First-principles data

With ωB97M-V/SMD//B3LYP-D4, we obtain for the third intermediate in the aqueous cleavage of the Ge-N bond of Ge(OH)3-NHGeH3 (a cluster model of germanium oxynitride) by H2O2 (keeping its O-O bond) (3 further explicit waters, etchant at 1 mol/L, associative path; at this point: adduct) a Wiberg bond order (WBO) of the germanium–nitrogen bond to the leaving group of 0.48, an IAO charge on the central Ge atom of 1.69 e and an IAO partial charge of the leaving nitrogen atom of -0.86 e.